Calculated properties

Crystal, Symmetry, Method, Result
triclinic Ag₆SeSCl₂, P1, r²SCAN shifted to the HSE06 gap, refractive index n at 22° from [100] (λ = 589 nm) 2.67; index of refraction at 589 nm along a principal axis tilted 21° from b 2.86; refractive index n for 589 nm light polarised at 38° to the c axis 2.88
rhombohedral Rb₄ZnF₆, R3̄c, r²SCAN shifted to the HSE06 gap, refractive index perpendicular to the c axis at 589 nm 1.45; refractive index n in the crystallographic c direction at λ = 589 nm 1.46
trigonal Na₂RaCoV₂O₈, P3̄, r²SCAN+U shifted to the HSE06 gap, refractive index perpendicular to the c axis at 589 nm 2.03; refractive index n in the crystallographic c direction at λ = 589 nm 2.06
monoclinic BaSrCa₂Cl₈, P2/m, r²SCAN+rVV10 shifted to the HSE06 gap, refractive index n for 589 nm light polarised at 28° to the c axis 1.66; refractive index n at 29° from [100] (λ = 589 nm) 1.67; nb(589 nm) 1.69
monoclinic Ca₂CuP, P2₁/m, r²SCAN shifted to the HSE06 gap, principal refractive index at 589 nm (axis close to the bc-plane normal) 2.39; nb(589 nm) 4.18; refractive index n for 589 nm light polarised at 3° to the c axis 3.41
monoclinic Cs₂PaPu₂Se₆, C2/m, r²SCAN+rVV10 shifted to the HSE06 gap, RI at 589 nm (close to the ab-plane normal) 2.07; nb(589 nm) 2.34; refractive index n at 3° from [100] (λ = 589 nm) 2.61
monoclinic SrPb₅S₆, C2/m, r²SCAN+rVV10 shifted to the HSE06 gap, refractive index n at 35° from [100] (λ = 589 nm) 4.00; nb(589 nm) 4.01; refractive index n for 589 nm light polarised at 16° to the c axis 4.10
Li3CmI6, C2, r²SCAN+rVV10 shifted to the HSE06 gap, RI at 589 nm (close to the ab-plane normal) 2.05; refractive index n at 5° from [100] (λ = 589 nm) 2.07; nb(589 nm) 2.07
monoclinic U₃O₇S, Pm, r²SCAN+U shifted to the HSE06 gap, nb(589 nm) 2.48; principal refractive index at 589 nm (axis close to the bc-plane normal) 2.59; refractive index n for 589 nm light polarised at 9° to the c axis 3.40
monoclinic PdN₂F₃, C2/m, r²SCAN+rVV10 shifted to the HSE06 gap, refractive index n at 19° from [100] (λ = 589 nm) 1.76; refractive index n for 589 nm light polarised at 44° to the c axis 1.86; nb(589 nm) 3.42
C12H19BiN2O4S, Pc, r²SCAN+rVV10 shifted to the HSE06 gap, refractive index n for 589 nm light polarised at 18° to the c axis 1.67; nb(589 nm) 1.72; refractive index n at 35° from [100] (λ = 589 nm) 1.78
monoclinic RbNpF₅, C2/c, r²SCAN shifted to the HSE06 gap, refractive index n in the crystallographic c direction at λ = 589 nm 1.37; nb(589 nm) 1.41; refractive index at 589 nm normal to the bc plane 1.41
CaSF, I4/mmm, r²SCAN shifted to the HSE06 gap, refractive index perpendicular to the c axis at 589 nm 1.88; refractive index n in the crystallographic c direction at λ = 589 nm 2.06
monoclinic Cs₂Nb₃O₅Cl₇, C2/c, r²SCAN+rVV10 shifted to the HSE06 gap, refractive index n in the crystallographic c direction at λ = 589 nm 2.02; nb(589 nm) 2.03; refractive index at 589 nm normal to the bc plane 2.10
monoclinic C₁₃H₉BrF₃N, P2₁/m, r²SCAN+rVV10 shifted to the HSE06 gap, nb(589 nm) 1.56; refractive index n at 6° from [100] (λ = 589 nm) 1.99; RI at 589 nm (close to the ab-plane normal) 2.10
trigonal Li₂PrIrH₈, P3̄m1, r²SCAN shifted to the HSE06 gap, refractive index perpendicular to the c axis at 589 nm 2.43; refractive index n in the crystallographic c direction at λ = 589 nm 2.42
LiVO2F2, P21/c, r²SCAN shifted to the HSE06 gap, refractive index n at 24° from [100] (λ = 589 nm) 1.99; nb(589 nm) 2.15; refractive index n for 589 nm light polarised at 38° to the c axis 2.24
TlIn2NpO8, Cmmm, r²SCAN shifted to the HSE06 gap + SOC, real part of the refractive index for E ∥ a at 589 nm 2.43; nb(589 nm) 2.21; refractive index n in the crystallographic c direction at λ = 589 nm 2.38
Ca4As2S, I-42d, r²SCAN shifted to the HSE06 gap, refractive index perpendicular to the c axis at 589 nm 3.00; refractive index n in the crystallographic c direction at λ = 589 nm 3.09
triclinic MgMn₄O₄F₆, P1, r²SCAN+U shifted to the HSE06 gap, principal refractive index at 589 nm approximately along b* 1.67; refractive index n at 11° from [100] (λ = 589 nm) 1.86; refractive index n for 589 nm light polarised at 11° to the c axis 2.05
rhombohedral Cs₄BeBi₂, R3̄m, r²SCAN+rVV10 shifted to the HSE06 gap, refractive index perpendicular to the c axis at 589 nm 2.86; refractive index n in the crystallographic c direction at λ = 589 nm 3.81
tetragonal Ba₂ZnF₆, I4/mmm, r²SCAN shifted to the HSE06 gap, refractive index perpendicular to the c axis at 589 nm 1.58; refractive index n in the crystallographic c direction at λ = 589 nm 1.57
orthorhombic NaCu₃O₂, Ibam, r²SCAN shifted to the HSE06 gap, real part of the refractive index for E ∥ a at 589 nm 2.45; nb(589 nm) 2.51; refractive index n in the crystallographic c direction at λ = 589 nm 2.70
rhombohedral MgGa₂SnO₆, R3, r²SCAN shifted to the HSE06 gap, refractive index perpendicular to the c axis at 589 nm 1.93; refractive index n in the crystallographic c direction at λ = 589 nm 1.91
Cu3NbTe2S2, Cmm2, r²SCAN shifted to the HSE06 gap, real part of the refractive index for E ∥ a at 589 nm 3.54; nb(589 nm) 3.15; refractive index n in the crystallographic c direction at λ = 589 nm 3.20
triclinic C₂₀H₂₆N₄NiO₈, P1̄, r²SCAN+rVV10 shifted to the HSE06 gap, refractive index n for 589 nm light polarised at 43° to the c axis 1.54; index of refraction at 589 nm along a principal axis tilted 32° from b 1.81; refractive index n at 40° from [100] (λ = 589 nm) 2.08
C15H12N2O3, P21, r²SCAN+rVV10 shifted to the HSE06 gap, nb(589 nm) 1.68; refractive index n at 16° from [100] (λ = 589 nm) 1.71; refractive index n for 589 nm light polarised at 42° to the c axis 1.84
rhombohedral Ag₂ReCl₆, R3̄, r²SCAN+rVV10 shifted to the HSE06 gap, refractive index perpendicular to the c axis at 589 nm 2.27; refractive index n in the crystallographic c direction at λ = 589 nm 2.20
SrNbF6, C2, r²SCAN shifted to the HSE06 gap, refractive index n at 16° from [100] (λ = 589 nm) 1.48; index of refraction at 589 nm along a principal axis tilted 3° from b 1.48; refractive index n for 589 nm light polarised at 17° to the c axis 1.50
monoclinic YBiFe₆(BO₃)₈, P2, r²SCAN+U shifted to the HSE06 gap, refractive index n for 589 nm light polarised at 49° to the c axis 1.98; nb(589 nm) 2.08; refractive index n at 26° from [100] (λ = 589 nm) 2.08
monoclinic BaC₂O₄·2H₂O, P2₁/c, r²SCAN+rVV10 shifted to the HSE06 gap, refractive index n for 589 nm light polarised at 38° to the c axis 1.53; refractive index n at 22° from [100] (λ = 589 nm) 1.63; nb(589 nm) 1.74
monoclinic Na₃Bi₂PuTe₆, C2/m, r²SCAN+rVV10 shifted to the HSE06 gap, "RI (λ = 589 nm, ⊥ ab plane) 3.10; nb(589 nm) 3.46; real part of the refractive index for E ∥ a at 589 nm 3.46"